r2SCAN+rVV10 predicts that SrAg2SnSe4 (space group I222) has an elastic constant (C44) of 13.4 GPa, an elastic constant (C55) of 15.1 GPa and an elastic constant (C66) of 15.7 GPa.
r2SCAN+rVV10 predicts that CuCr2Te4 (space group Fd-3m) has an elastic constant (C11) of 98.7 GPa, an elastic constant (C12) of 48.4 GPa and an elastic constant (C44) of 21.2 GPa.
r²SCAN predicts that Zn2(AsO4)(OH) (space group P-1) has an elastic constant (C45) of 6.4 GPa, an elastic constant (C46) of 13.4 GPa and an elastic constant (C56) of -0.6 GPa.
r²SCAN gives tetragonal intermetallic TiAgIn2 (space group P4/mmm) an elastic constant (C11) of 135 GPa, an elastic constant (C12) of 50.8 GPa, an elastic constant (C13) of 73.2 GPa, an elastic constant (C33) of 131 GPa, an elastic constant (C44) of 50.8 GPa and an elastic constant (C66) of 53.4 GPa.
r2SCAN+U predicts that triclinic manganese fluoride Mn7F18 (space group P-1) has an elastic constant (C44) of 20.5 GPa, an elastic constant (C55) of 8.7 GPa, an elastic constant (C66) of 18.1 GPa, an elastic constant (C14) of 2.3 GPa, an elastic constant (C15) of -4.1 GPa and an elastic constant (C16) of -3.7 GPa.
r²SCAN predicts that orthorhombic Y4SbS2 (space group Cmcm) has an elastic constant (C44) of 33.7 GPa, an elastic constant (C55) of 46.1 GPa and an elastic constant (C66) of 69.2 GPa.
r²SCAN gives Ti5Sn3S (space group P63/mcm) an elastic constant (C11) of 236 GPa, an elastic constant (C12) of 83.6 GPa, an elastic constant (C13) of 61.3 GPa, an elastic constant (C33) of 210 GPa and an elastic constant (C44) of 73.1 GPa.
r²SCAN gives tetragonal intermetallic La4In (space group I4/m) an elastic constant (C11) of 59.9 GPa, an elastic constant (C12) of 25.9 GPa, an elastic constant (C13) of 24.4 GPa, an elastic constant (C33) of 58.1 GPa, an elastic constant (C44) of 23.9 GPa and an elastic constant (C66) of 19.0 GPa.
r²SCAN predicts that Nb2VMo8 (space group P1) has an elastic constant (C44) of 104 GPa, an elastic constant (C55) of 126 GPa, an elastic constant (C66) of 128 GPa, an elastic constant (C14) of 0.4 GPa, an elastic constant (C15) of -1.4 GPa and an elastic constant (C16) of 0.3 GPa.
r2SCAN+U predicts that triclinic Mn2NbV3(PO4)6 (space group P1) has an elastic constant (C44) of 58.9 GPa, an elastic constant (C55) of 55.8 GPa, an elastic constant (C66) of 52.9 GPa, an elastic constant (C14) of 3.2 GPa, an elastic constant (C15) of 8.8 GPa and an elastic constant (C16) of -6.1 GPa.
r2SCAN+U predicts that trigonal barium iron molybdenum oxide Ba3Fe2MoO9 (space group P-3m1) has an elastic constant (C11) of 265 GPa, an elastic constant (C12) of 95.3 GPa, an elastic constant (C13) of 74.1 GPa, an elastic constant (C33) of 284 GPa, an elastic constant (C44) of 62.4 GPa and an elastic constant (C14) of 27.9 GPa.
r²SCAN gives monoclinic cadmium aluminum oxide CdAl4O7 (space group C2/c) an elastic constant (C46) of 11.6 GPa.
r²SCAN gives triclinic NiSi3P2 (space group P1) an elastic constant (C24) of -30.1 GPa, an elastic constant (C25) of -22.5 GPa, an elastic constant (C26) of 7.3 GPa, an elastic constant (C34) of 17.5 GPa, an elastic constant (C35) of 15.3 GPa and an elastic constant (C36) of -2.2 GPa.
r2SCAN+rVV10 gives (C10H6)(C8H4N2) (space group P-1) an elastic constant (C44) of 16.6 GPa, an elastic constant (C55) of 9.1 GPa, an elastic constant (C66) of 10.8 GPa, an elastic constant (C14) of -3.7 GPa, an elastic constant (C15) of 3.2 GPa and an elastic constant (C16) of -1.4 GPa.
r²SCAN gives rhombohedral lanthanum molybdenum sulfide LaMo6S8 (space group R-3) an elastic constant (C11) of 126 GPa, an elastic constant (C12) of 50.6 GPa, an elastic constant (C13) of 61.0 GPa, an elastic constant (C33) of 235 GPa, an elastic constant (C44) of 48.7 GPa and an elastic constant (C14) of 9.2 GPa.
r²SCAN predicts that orthorhombic Y2FeRh2Ir2B4 (space group Fmmm) has an elastic constant (C44) of 112 GPa, an elastic constant (C55) of 107 GPa and an elastic constant (C66) of 113 GPa.